Task: estimate the HSE06 result for a pair made of zirconium-site gallium and zirconium-site silicon in monoclinic ZrO$_2$ (space group #14) (charge 0, spin 1/2, about C1 symmetry, nucleus: O with 1 Si at 1.66 Å and 2 Zr at 2.22 to 2.80 Å, 2.13 Å from the atom with the most spin) (remark: a lower, rearranged state exists).
Answer: site-projected net spin of p character (PAW sphere) 0.324 electrons

Q: What does HSE06 give for a pair made of oxygen-site sulfur and a vacant oxygen site in monoclinic Ga$_2$O$_3$ (charge +1, spin 1/2, on the O site with 3 Ga at a mean 1.91 Å and the O site with 3 Ga at a mean 1.91 Å, about C1 symmetry, nucleus: O with 3 Ga at 1.84 to 1.95 Å, 1.86 Å from the atom with the most spin) (remark: this charge is never the stable one)?
A: The site-projected net spin of p character (PAW sphere) is 0.052 electrons.

Q: What does HSE06 give for a pair made of hafnium-site lutetium and a copper interstitial in baddeleyite-type HfO$_2$ (charge -1, spin 1/2, about C1 symmetry, nucleus: O with 4 Hf at 2.08 to 2.30 Å and 1 Cu at 2.22 Å, 2.22 Å from the atom with the most spin) (remark: this charge is never the stable one)?
A: The site-projected net spin of p character (PAW sphere) is 0.045 electrons.

Q: What does HSE06 give for Ga on Al's site next to interstitial N in wurtzite AlN (space group P63mc) (charge +2, spin 1/2, about C1 symmetry, nucleus: N with 4 Al at 1.85 to 1.91 Å, 2.85 Å from the atom with the most spin)?
A: The site-projected net spin of p character (PAW sphere) is 0.017 electrons.

Task: estimate the HSE06 result for aluminum-site ruthenium in corundum (Al$_2$O$_3$) (charge +1, spin 1, about C1 symmetry, nucleus: O with 3 Al at 1.89 to 2.06 Å and 1 Ru at 1.98 Å, 1.98 Å from the atom with the most spin).
Answer: site-projected net spin of p character (PAW sphere) 0.033 electrons

Q: What does HSE06 give for Hf on Y's site in cubic Y2O3 (space group Ia-3) (charge 0, spin 1/2, on the Y site with 6 O at a mean 2.28 Å, about C1 symmetry, nucleus: O with 4 Y at 2.22 to 2.29 Å, 2.24 Å from the atom with the most spin)?
A: The site-projected net spin of p character (PAW sphere) is 0.014 electrons.

Q: What does HSE06 give for B on N's site next to interstitial H in h-BN (space group P63/mmc) (at the measured lattice, charge 0, spin 1/2, about Cs symmetry, nucleus: N with 3 B at 1.43 to 1.46 Å, 2.66 Å from the atom with the most spin, mean of 2 alike)?
A: The site-projected net spin of p character (PAW sphere) is 0.013 electrons.